First-principles data

ClCrO$_{3}$Rb (P2$_{1}$/c, no. 14), neutral O self-interstitial, 24-atom host supercell by DFT (r2SCAN) => largest shift of a host atom 0.964 Å
AlCu$_{2}$Ti (P4mm, no. 99), neutral Cu vacancy (next to 1 Al, 4 Cu and 4 Ti), 48-atom host supercell by DFT (r2SCAN) => largest shift of a host atom 0.186 Å
ScHfZr2N4 (P2/m), neutral C interstitial, 32-atom cell by DFT (r2SCAN) => largest shift of a host atom 1.393 Å
Cr$_{2}$O$_{8}$Sr$_{3}$ (C2, no. 5), neutral Sr vacancy (8-fold site), 26-atom host supercell by DFT (r2SCAN) => largest shift of a host atom 0.310 Å
B$_{3}$CoW$_{3}$ (Cmcm, no. 63), neutral B self-interstitial, 42-atom host supercell by DFT (r2SCAN) => largest shift of a host atom 0.338 Å
Ca$_{2}$LaO$_{6}$Ta (R$\bar{3}$, no. 148), neutral O vacancy, 30-atom host supercell by hybrid DFT (HSE06) => largest shift of a host atom 0.113 Å
Ni$_{11}$SiY (C2/m, no. 12), neutral N interstitial, 26-atom host supercell by DFT (PBEsol) => largest shift of a host atom 0.068 Å
BaTi2AlO6 (Cm), neutral Ti vacancy (6-fold site), 30-atom cell by DFT (r2SCAN) => largest shift of a host atom 0.412 Å
CrMg$_{2}$S$_{8}$Y$_{3}$ (R$\bar{3}$m, no. 166), neutral H interstitial, 28-atom host supercell by DFT (r2SCAN) => largest shift of a host atom 1.810 Å
Al$_{4}$N$_{3}$P (Cmc2$_{1}$, no. 36), neutral H interstitial, 48-atom host supercell by hybrid DFT (HSE06) => largest shift of a host atom 0.117 Å
Al$_{2}$B$_{3}$Ga$_{3}$P$_{8}$ (P222, no. 16), neutral O interstitial, 32-atom host supercell by DFT (r2SCAN) => largest shift of a host atom 0.514 Å
F$_{5}$PdTl$_{2}$ (P4/mmm, no. 123), neutral F self-interstitial, 32-atom host supercell by DFT (r2SCAN) => largest shift of a host atom 0.423 Å
Mo$_{15}$W (Cmmm, no. 65), neutral H interstitial, 32-atom host supercell by DFT (r2SCAN) => largest shift of a host atom 0.079 Å
La8SnSb3Te4 (R-3m), neutral B interstitial, 32-atom cell by DFT (r2SCAN) => largest shift of a host atom 0.321 Å
AsGaInSb (P222$_{1}$, no. 17), neutral O interstitial, 32-atom host supercell by DFT (r2SCAN) => largest shift of a host atom 0.518 Å
SrCoO2Br (Cmcm), neutral Li interstitial, 30-atom cell by DFT (r2SCAN) => largest shift of a host atom 0.295 Å